Calculated properties

The 151Eu Mössbauer spectrum of EuPt2Si2 (I4/mmm) was studied in DFT (r2SCAN), where its isomer shift (IS) at the Eu site relative to EuF3 equals -7.6 mm/s, its eQV_zz(Eu) equals -5.06 mm/s, its electric field gradient (EFG) Vzz at europium nuclei equals -4.03 ×10²¹ V/m² and its (Vxx − Vyy)/Vzz at the Eu site equals 0.00.
Within DFT (r2SCAN), the 151Eu Mössbauer spectrum of EuPb3 (Pm-3m) is found to have an isomer shift (IS) at the Eu site relative to EuF3 of -10.0 mm/s and an eQV_zz(Eu) of -0.17 mm/s.
Within DFT (r2SCAN), the 151Eu Mössbauer spectrum of BaEu2PtO5 (P-4b2) is found to have an isomer shift (IS) at the Eu site relative to EuF3 of -1.3 mm/s.
Within DFT (r2SCAN), the 151Eu Mössbauer spectrum of EuIr2B2 (Fddd) is found to have an isomer shift (IS) at the Eu site relative to EuF3 of -7.6 mm/s, an eQV_zz(Eu) of 15.40 mm/s, an electric field gradient (EFG) Vzz at europium nuclei of 12.3 ×10²¹ V/m² and a (Vxx − Vyy)/Vzz at the Eu site of 0.10.